{"compound": "SnGeSeTe", "space_group": "Cm, no. 8", "system": "Sb_Se, site fraction 1/9", "method": "optPBE-vdW", "remark": "doubtful: it includes the strain energy of another functional's geometry", "substitution energy [eV]": 1.11}
{"compound": "LiLuC2O6", "space_group": "R-3", "system": "Ba substituting for Lu, 1 in 4", "method": "PBEsol", "substitution energy [eV]": 3.43}
{"compound": "Sc5Si3", "space_group": "P63/mcm, no. 193", "system": "Hf_Sc (8-fold site), site fraction 1/30", "method": "vdW-DF-cx", "remark": "doubtful: it includes the strain energy of another functional's geometry", "substitution energy [eV]": 0.22}
{"compound": "C54 Al2Ru", "system": "Se_Ru, site fraction 1/8", "method": "r²SCAN", "substitution energy [eV]": 5.25}
{"compound": "InYSe2", "space_group": "R-3m, no. 166", "system": "Ba_Y, site fraction 1/7", "method": "MACE-MPA-0 (machine-learned potential)", "substitution energy [eV]": 0.92}
{"compound": "Sn7Ge2Si7", "space_group": "P2", "system": "Bi substituting for Sn (site 4 of 5), 1 in 14", "method": "optPBE-vdW", "remark": "doubtful: it includes the strain energy of another functional's geometry", "substitution energy [eV]": 0.97}
{"compound": "YMnPt6", "space_group": "P4/mmm", "system": "Ag substituting for Pt (next to 4 Mn and 8 Pt), 1 in 24", "method": "PET-OMat-S (machine-learned potential)", "substitution energy [eV]": 0.63}
{"compound": "FeRbS2", "space_group": "Immm, no. 71", "system": "Ni_Fe, site fraction 1/8", "method": "PBEsol", "substitution energy [eV]": 0.95}
{"compound": "ZnHgTe2", "space_group": "P1, no. 1", "system": "Al_Zn (site 1 of 3), site fraction 1/6", "method": "TM", "remark": "doubtful: it includes the strain energy of another functional's geometry", "substitution energy [eV]": 0.77}
{"compound": "RuMo7N8", "space_group": "P3m1, no. 156", "system": "F_N (site 4 of 4), site fraction 1/16", "method": "HSE06", "remark": "doubtful: it includes the strain energy of another functional's geometry", "substitution energy [eV]": 0.60}
{"compound": "Pd3Pt5", "space_group": "R-3m, no. 166", "system": "Ni_Pd, site fraction 1/12", "method": "MACE-MPA-0 (machine-learned potential)", "substitution energy [eV]": -0.07}
{"compound": "CoLa2MgC", "space_group": "P4/mmm, no. 123", "system": "Al_Co, site fraction 1/6", "method": "r²SCAN", "substitution energy [eV]": -0.19}
{"compound": "YNiP", "space_group": "P63/mmc", "system": "Co substituting for Ni, 1 in 12", "method": "r²SCAN", "substitution energy [eV]": 0.75}
{"compound": "Zr3O", "space_group": "R-3c, no. 167", "system": "Bi_Zr, site fraction 1/24", "method": "PET-OMat-S (machine-learned potential)", "substitution energy [eV]": 1.18}
{"compound": "Al2Nb3C", "space_group": "P4132, no. 213", "system": "Se_C, site fraction 1/4", "method": "r²SCAN", "substitution energy [eV]": 1.58}
{"compound": "Ni2InO4", "space_group": "I41/amd", "system": "S substituting for O, 1 in 16", "method": "HSE06", "remark": "doubtful: it includes the strain energy of another functional's geometry", "substitution energy [eV]": 1.48}